HSE06 predicts that TaRhNi4 (F-43m, #216) has a density of states within about 0.4 eV of the Fermi energy of 0.611 states/eV per atom, an isotropic shear modulus μ (Hill approximation) of 112.3 GPa, a Young's modulus E in the Hill approximation of 294.1 GPa, a C11 of 409.1 GPa, a C12 of 180.9 GPa and a C44 of 111.2 GPa.

PET-OMat-S (machine-learned potential) gives Co2PtNi (I4/mmm, #139) a cell volume per atom of 12.2 Å³ per atom.

HISS predicts that a (110)-oriented slab of NbRhAl2 (about 8 Å thick, orientation given in the ordered crystal's axes, with cobalt in place of the outermost aluminum) has a density of states within about 0.2 eV of the Fermi energy of 0.406 states/eV per atom, a degree of spin polarisation around E_F of -0.27 % and a maximum local spin moment of 1.877 μ_B.

HSE06 gives TiNiP (Pnma, #62) a density of states within about 0.4 eV of the Fermi energy of 0.424 states/eV per atom.

r2SCAN predicts that a nickel dopant on a rhodium site in a sheet of RhAlCl6 (1 out of 4) has a work function of 7.22 eV.

r2SCAN gives a (100)-oriented slab of VTaC2 (about 13 Å thick, with tungsten in place of the outermost vanadium) a density of states within about 0.2 eV of the Fermi energy of 0.441 states/eV per atom.

SevenNet-0 (machine-learned potential) gives α-FeMoO4 (C2/m) a bulk modulus K of 102 GPa.

HSE06 predicts that a (1 0 0)-oriented Ga3AlBAs5 surface (Imm2, #44) (5.8 Å thick film) (remark: doubtful: the k-mesh, or the interpolation on it, may be too coarse) has a theoretical energy gap of 0.00 eV.

r2SCAN gives a sodium dopant on an arsenic site in Cu3AsS4 (P-43m, #215) (1 out of 4) a density of states within about 0.4 eV of the Fermi energy of 0.491 states/eV per atom.

PBEsol predicts that a tantalum dopant on a barium site in trigonal barium disilicide (P-3m1, #164) (1 out of 9) has a substitution energy of 2.87 eV.

HSE06 gives MgCdTe2 (Pmc21, #26) a unit-cell parameter a of 4.614 Å, a b of 7.959 Å, a cell parameter along the c axis of 7.528 Å, a ρ_calc of 4.707 g/cm^3, an average nearest-neighbor distance of 2.809 Å and a minimum distance between any two atoms of 2.798 Å.

LDA gives In7FeSe8 (Cm, #8) (well-separated dopants) (remark: doubtful: the moment doesn't fit the electron count, so bands are partly filled on this k-mesh) a theoretical energy gap between occupied and unoccupied states of 0.000 eV.

LDA gives Zr12C6As2PSe3 (P-62m, #189) a density of states within about 0.4 eV of the Fermi energy of 0.395 states/eV per atom.

PBEsol gives Pb7Se6Te (C2/m, #12) a Debye characteristic temperature from elastic data of 201.2 K.

HSE06 predicts that Hf4FePt (P4/mcc, #124) has a density of states within about 0.4 eV of the Fermi energy of 0.687 states/eV per atom.

OFR2 gives the (110) surface of FePdNi4 (C2/m) (12.8 Å film) a work function of 4.63 eV.

PBEsol gives MoRh4 (C2/m, #12) a density of states within about 0.4 eV of the Fermi energy of 1.115 states/eV per atom.

r2SCAN predicts that a sulfur dopant on an oxygen site (next to 2 Al, 1 Mg and 1 Zn) in MgZnAl4O8 (R3m, #160) (1 out of 16) (remark: doubtful) has a substitution energy of 5.58 eV.

PBEsol predicts that a (0 1 0)-oriented samarium oxyfluoride surface (Pnma, #62) (3.7 Å thick film) has a magnetization M of 1.67 μ_B/atom.

PBEsol+D3(BJ) gives a free-standing 2D crystal of Sb6S3Se2Te4 (Cm, #8) (2 monolayers) a theoretical energy gap of 0.44 eV.

B3LYP gives Mo2STe3 (P-6m2, #187) a theoretical max. energy gap near E_F of 0.574 eV and a theoretical energy gap between occupied and unoccupied states of 0.574 eV.

r2SCAN+SOC predicts that a (1 0 0)-oriented Y4SiSe3 surface (I4/mmm, #139) (8.6 Å thick film) has a theoretical energy gap of 0.00 eV.

HSE06 gives Au2Zn3Sn2 (P63/mmc) a density of states within about 0.4 eV of the Fermi energy of 0.289 states/eV per atom.

r2SCAN gives Sr2Ga6Al7Si (Immm, #71) (dopants on nearby sites) a density of states within about 0.4 eV of the Fermi energy of 0.271 states/eV per atom and a pair interaction energy E_int (negative values indicate attraction) of 0.221 eV.

LDA predicts that a (1 0 0)-oriented MgYAl4 surface (Immm, #71) (6.7 Å thick film) (remark: doubtful: it includes the strain energy of another functional's geometry) has a surface energy per unit area of 1.23 J m⁻².

SevenNet-0 (machine-learned potential) gives Ta5W6Mo (Immm, #71) a lowest zone-center optical phonon frequency (negative if imaginary) of 48.95 1/cm.

PBEsol predicts that a sheet of Mn2Ga2Se5 (remark: not the ground state) has a work function of 3.98 eV.

HSE06 gives Ag substituting for Cu in PtPd6Cu (P4/mmm) (1 in 4) a density of states within about 0.4 eV of the Fermi energy of 1.060 states/eV per atom.

PBEsol gives a lead dopant on a zirconium site in Sc2ZrN3 (P-3m1, #164) (1 out of 4) a substitution energy of 7.63 eV.

SG4 predicts that RaGaAs (P3m1, #156) has a theoretical minimum vertical band gap of 0.603 eV.

r2SCAN gives the (11-20) surface of CsRb4I5 (R-3m) (7.8 Å film) a conduction band minimum below the vacuum level of 1.37 eV.

BLYP gives a tantalum dopant on a titanium site in perovskite Ti3AlC (1 out of 24) a density of states within about 0.4 eV of the Fermi energy of 0.741 states/eV per atom.